{"formula": "Pd4Y2GeSi3", "sg": "P-4m2, No. 115", "xc": "DFT (r2SCAN)", "unscreened plasma energy of free electrons [eV]": 5.18, "least unscreened plasma energy over polarisations [eV]": 3.92, "lowest plasmon [eV]": 16.70, "plasmonic quality −ε1/ε2 at 633 nm": 0.52, "sunlight absorbed by an opaque piece [%]": 39, "daylight through a 10 nm film [%]": 39}
{"formula": "Al9NiMg", "sg": "P6_3/mmc, No. 194", "xc": "DFT (r2SCAN)", "unscreened plasma energy of free electrons [eV]": 5.37, "least unscreened plasma energy over polarisations [eV]": 5.21, "lowest plasmon [eV]": 15.53, "plasmonic quality −ε1/ε2 at 633 nm": 0.46, "sunlight absorbed by an opaque piece [%]": 25, "daylight through a 10 nm film [%]": 10}
{"formula": "In9Ir2Ba", "sg": "P6/mmm, No. 191", "xc": "DFT (r2SCAN)", "unscreened plasma energy of free electrons [eV]": 2.82, "least unscreened plasma energy over polarisations [eV]": 2.54, "lowest plasmon [eV]": 12.14, "plasmonic quality −ε1/ε2 at 633 nm": 0.22, "sunlight absorbed by an opaque piece [%]": 40, "daylight through a 10 nm film [%]": 17}
{"formula": "Al6NbTi", "sg": "P4/mmm, No. 123", "xc": "DFT (r2SCAN)", "unscreened plasma energy of free electrons [eV]": 2.78, "least unscreened plasma energy over polarisations [eV]": 2.48, "lowest plasmon [eV]": 17.04, "sunlight absorbed by an opaque piece [%]": 48, "daylight through a 10 nm film [%]": 17, "width of hyperbolic range [eV]": 0.00}
{"formula": "GaRuNiCr", "sg": "F-43m, No. 216", "xc": "DFT (r2SCAN)", "unscreened plasma energy of free electrons [eV]": 2.54, "lowest plasmon [eV]": 15.96, "sunlight absorbed by an opaque piece [%]": 44, "daylight through a 10 nm film [%]": 15, "mean interband ε2 from 800 to 2500 nm": 32}
{"formula": "Pd8Al2B", "sg": "C2/m", "xc": "DFT (r2SCAN)", "unscreened plasma energy of free electrons [eV]": 4.62, "least unscreened plasma energy over polarisations [eV]": 4.41, "plasmonic quality −ε1/ε2 at 633 nm": 0.28, "sunlight absorbed by an opaque piece [%]": 36, "daylight through a 10 nm film [%]": 26, "width of hyperbolic range [eV]": 0.00}
{"formula": "Ca2PdCu3P4", "sg": "P-4m2", "xc": "DFT (r2SCAN)", "unscreened plasma energy of free electrons [eV]": 4.24, "least unscreened plasma energy over polarisations [eV]": 3.31, "lowest plasmon [eV]": 16.77, "plasmonic quality −ε1/ε2 at 633 nm": 0.24, "sunlight absorbed by an opaque piece [%]": 43, "daylight through a 10 nm film [%]": 55}
{"formula": "GaAgBa2", "sg": "R3m, No. 160", "xc": "r2SCAN+rVV10", "unscreened plasma energy of free electrons [eV]": 2.34, "least unscreened plasma energy over polarisations [eV]": 2.04, "lowest plasmon [eV]": 7.50, "plasmonic quality −ε1/ε2 at 633 nm": 0.81, "sunlight absorbed by an opaque piece [%]": 42, "daylight through a 10 nm film [%]": 51}
{"formula": "Zn4MnHf5", "sg": "P4/mmm, No. 123", "xc": "DFT (r2SCAN)", "unscreened plasma energy of free electrons [eV]": 2.54, "least unscreened plasma energy over polarisations [eV]": 1.40, "lowest plasmon [eV]": 15.90, "sunlight absorbed by an opaque piece [%]": 46, "daylight through a 10 nm film [%]": 18, "width of hyperbolic range [eV]": 0.00}
{"formula": "Cu5Pd2Si", "sg": "Pbam, No. 55", "xc": "DFT (r2SCAN)", "unscreened plasma energy of free electrons [eV]": 5.10, "least unscreened plasma energy over polarisations [eV]": 4.57, "lowest plasmon [eV]": 16.04, "plasmonic quality −ε1/ε2 at 633 nm": 0.75, "sunlight absorbed by an opaque piece [%]": 30, "daylight through a 10 nm film [%]": 33}
{"formula": "BiPtCa", "sg": "Pnma, No. 62", "xc": "DFT (r2SCAN)", "unscreened plasma energy of free electrons [eV]": 3.39, "least unscreened plasma energy over polarisations [eV]": 2.81, "lowest plasmon [eV]": 12.02, "sunlight absorbed by an opaque piece [%]": 51, "daylight through a 10 nm film [%]": 28, "width of hyperbolic range [eV]": 0.00}
{"formula": "Cr2CoRu", "sg": "Pmmm", "xc": "DFT (r2SCAN)", "unscreened plasma energy of free electrons [eV]": 4.79, "least unscreened plasma energy over polarisations [eV]": 4.31, "lowest plasmon [eV]": 10.04, "sunlight absorbed by an opaque piece [%]": 39, "daylight through a 10 nm film [%]": 13, "width of hyperbolic range [eV]": 0.00}
{"formula": "AlHfRu2", "sg": "Fm-3m, No. 225", "xc": "DFT (r2SCAN)", "unscreened plasma energy of free electrons [eV]": 4.74, "lowest plasmon [eV]": 19.02, "sunlight absorbed by an opaque piece [%]": 49, "daylight through a 10 nm film [%]": 23, "mean interband ε2 from 800 to 2500 nm": 16}
{"formula": "AlGaPd", "sg": "I4mm, No. 107", "xc": "DFT (r2SCAN)", "unscreened plasma energy of free electrons [eV]": 6.96, "least unscreened plasma energy over polarisations [eV]": 4.25, "lowest plasmon [eV]": 16.89, "plasmonic quality −ε1/ε2 at 633 nm": 0.03, "sunlight absorbed by an opaque piece [%]": 37, "daylight through a 10 nm film [%]": 23}
{"formula": "GaAg3La2", "sg": "Imm2, No. 44", "xc": "DFT (r2SCAN)", "unscreened plasma energy of free electrons [eV]": 3.20, "least unscreened plasma energy over polarisations [eV]": 2.60, "lowest plasmon [eV]": 10.41, "plasmonic quality −ε1/ε2 at 633 nm": 0.38, "sunlight absorbed by an opaque piece [%]": 39, "daylight through a 10 nm film [%]": 34}
{"formula": "SnZnIrCa", "sg": "Cmc2_1, No. 36", "xc": "DFT (r2SCAN)", "unscreened plasma energy of free electrons [eV]": 4.31, "least unscreened plasma energy over polarisations [eV]": 2.55, "lowest plasmon [eV]": 13.68, "plasmonic quality −ε1/ε2 at 633 nm": 0.50, "sunlight absorbed by an opaque piece [%]": 41, "daylight through a 10 nm film [%]": 39}
{"formula": "MoCr", "sg": "Imma", "xc": "DFT (r2SCAN)", "unscreened plasma energy of free electrons [eV]": 4.79, "least unscreened plasma energy over polarisations [eV]": 4.11, "lowest plasmon [eV]": 10.83, "sunlight absorbed by an opaque piece [%]": 39, "daylight through a 10 nm film [%]": 10, "width of hyperbolic range [eV]": 0.00}
{"formula": "GaIn4", "sg": "P4/nbm, No. 125", "xc": "DFT (r2SCAN)", "unscreened plasma energy of free electrons [eV]": 7.21, "least unscreened plasma energy over polarisations [eV]": 7.03, "lowest plasmon [eV]": 11.46, "plasmonic quality −ε1/ε2 at 633 nm": 1.4, "sunlight absorbed by an opaque piece [%]": 15, "daylight through a 10 nm film [%]": 13}
{"formula": "Sc6NiZn5", "sg": "Cmmm", "xc": "DFT (r2SCAN)", "unscreened plasma energy of free electrons [eV]": 3.88, "least unscreened plasma energy over polarisations [eV]": 3.17, "lowest plasmon [eV]": 13.35, "sunlight absorbed by an opaque piece [%]": 47, "daylight through a 10 nm film [%]": 32, "width of hyperbolic range [eV]": 0.00}
{"formula": "AuPtMg6", "sg": "R-3m, No. 166", "xc": "DFT (r2SCAN)", "unscreened plasma energy of free electrons [eV]": 7.01, "least unscreened plasma energy over polarisations [eV]": 6.90, "lowest plasmon [eV]": 12.52, "sunlight absorbed by an opaque piece [%]": 28, "daylight through a 10 nm film [%]": 16, "width of hyperbolic range [eV]": 0.00}
{"formula": "Ga2Cu2IrNiTi2", "sg": "P-4m2, No. 115", "xc": "DFT (r2SCAN)", "unscreened plasma energy of free electrons [eV]": 3.22, "least unscreened plasma energy over polarisations [eV]": 3.10, "lowest plasmon [eV]": 15.75, "sunlight absorbed by an opaque piece [%]": 49, "daylight through a 10 nm film [%]": 23, "width of hyperbolic range [eV]": 0.00}
{"formula": "Al8AuRh2", "sg": "C2/m, No. 12", "xc": "DFT (r2SCAN)", "unscreened plasma energy of free electrons [eV]": 4.24, "least unscreened plasma energy over polarisations [eV]": 3.25, "lowest plasmon [eV]": 18.19, "sunlight absorbed by an opaque piece [%]": 42, "daylight through a 10 nm film [%]": 19, "width of hyperbolic range [eV]": 0.00}
{"formula": "Sn2IrSrGe", "sg": "I4mm, No. 107", "xc": "DFT (r2SCAN)", "unscreened plasma energy of free electrons [eV]": 3.83, "least unscreened plasma energy over polarisations [eV]": 3.45, "lowest plasmon [eV]": 13.98, "plasmonic quality −ε1/ε2 at 633 nm": 0.10, "sunlight absorbed by an opaque piece [%]": 43, "daylight through a 10 nm film [%]": 27}
{"formula": "SrAgGaGe2", "sg": "I-4m2", "xc": "DFT (r2SCAN)", "unscreened plasma energy of free electrons [eV]": 3.21, "lowest plasmon [eV]": 13.28, "sunlight absorbed by an opaque piece [%]": 45, "daylight through a 10 nm film [%]": 19, "width of hyperbolic range [eV]": 0.00, "mean interband ε2 from 800 to 2500 nm": 31}
{"formula": "MgPt5", "sg": "Cmmm", "xc": "DFT (r2SCAN)", "unscreened plasma energy of free electrons [eV]": 4.79, "plasmonic quality −ε1/ε2 at 633 nm": 0.56, "sunlight absorbed by an opaque piece [%]": 29, "daylight through a 10 nm film [%]": 16, "mean interband ε2 from 800 to 2500 nm": 66}
{"formula": "Rh2LaGe2", "sg": "P4/nmm, No. 129", "xc": "DFT (r2SCAN)", "unscreened plasma energy of free electrons [eV]": 4.07, "least unscreened plasma energy over polarisations [eV]": 2.27, "lowest plasmon [eV]": 15.10, "plasmonic quality −ε1/ε2 at 633 nm": 0.14, "sunlight absorbed by an opaque piece [%]": 43, "daylight through a 10 nm film [%]": 35}
{"formula": "Ru5Hf4Y", "sg": "P4/mmm, No. 123", "xc": "DFT (r2SCAN)", "unscreened plasma energy of free electrons [eV]": 4.35, "least unscreened plasma energy over polarisations [eV]": 3.90, "lowest plasmon [eV]": 12.45, "sunlight absorbed by an opaque piece [%]": 47, "daylight through a 10 nm film [%]": 24, "width of hyperbolic range [eV]": 0.00}
{"formula": "Rh2SbTe3", "sg": "Pm, No. 6", "xc": "DFT (r2SCAN)", "unscreened plasma energy of free electrons [eV]": 3.13, "least unscreened plasma energy over polarisations [eV]": 2.81, "lowest plasmon [eV]": 18.15, "sunlight absorbed by an opaque piece [%]": 53, "daylight through a 10 nm film [%]": 21, "width of hyperbolic range [eV]": 0.00}
{"formula": "SnHf2N", "sg": "R3m, No. 160", "xc": "DFT (r2SCAN)", "unscreened plasma energy of free electrons [eV]": 5.29, "least unscreened plasma energy over polarisations [eV]": 3.24, "lowest plasmon [eV]": 16.87, "sunlight absorbed by an opaque piece [%]": 41, "daylight through a 10 nm film [%]": 26, "width of hyperbolic range [eV]": 0.00}
{"formula": "MnGa", "sg": "I41/amd", "xc": "DFT (r2SCAN)", "unscreened plasma energy of free electrons [eV]": 4.95, "least unscreened plasma energy over polarisations [eV]": 3.37, "lowest plasmon [eV]": 16.46, "plasmonic quality −ε1/ε2 at 633 nm": 0.02, "sunlight absorbed by an opaque piece [%]": 42, "daylight through a 10 nm film [%]": 24}
{"formula": "ScSn3", "sg": "Cmcm", "xc": "DFT (r2SCAN)", "unscreened plasma energy of free electrons [eV]": 4.70, "least unscreened plasma energy over polarisations [eV]": 3.47, "lowest plasmon [eV]": 14.22, "plasmonic quality −ε1/ε2 at 633 nm": 0.41, "sunlight absorbed by an opaque piece [%]": 31, "daylight through a 10 nm film [%]": 17}
{"formula": "BaSc2Sb2", "sg": "I4/mmm", "xc": "r2SCAN+rVV10", "unscreened plasma energy of free electrons [eV]": 2.44, "least unscreened plasma energy over polarisations [eV]": 2.25, "lowest plasmon [eV]": 12.60, "sunlight absorbed by an opaque piece [%]": 66, "daylight through a 10 nm film [%]": 42, "width of hyperbolic range [eV]": 0.00}